Compound	Symmetry	Method	Remark	Cu₂SiS₃–Cu₂SiSe₃ mixing energy (Cmc21 endmembers as reference) [meV atom⁻¹]
Cu4Si2Se5S	Cm	SCAN0	doubtful: it includes the strain energy of another functional's geometry	9.764